Within ωB97M-V//r²SCAN+rVV10, the etch step (*Si)2(*SiH)SiH + HF(g) → (*Si)(*SiH)SiHF + *SiH (HF breaking the Si-Si back bond) on Si(100)-(2×1):H with one H on each dimer atom (surface area of 1.18 nm² per cell) (remark: not checked against measurements) is found to have an adsorption energy before reaction (negative if bound) of -0.21 eV and a reaction energy (from the separated reactants to the product) of -0.53 eV.
The reaction O-H* + Si(nPr)Cl3 → O-Si(nPr)Cl2* + HCl (first ligand exchange) on amorphous SiO2 with 4.1 OH per nm² (1.45 nm² cell) was studied in HSE06-D3(BJ)//r²SCAN+rVV10 (remark: not checked against measurements; one patch of a glass that a learned potential made), where its adsorption energy before reaction (negative if bound) equals -0.95 eV, its reaction energy (from the separated reactants to the separated products) equals -0.43 eV, its reaction energy (from the separated reactants to the separated products, at the best site found) equals -0.81 eV, its reaction energy (from the separated reactants to the adsorbed products, before desorption) equals -0.75 eV and its desorption energy of the gaseous product equals 0.32 eV.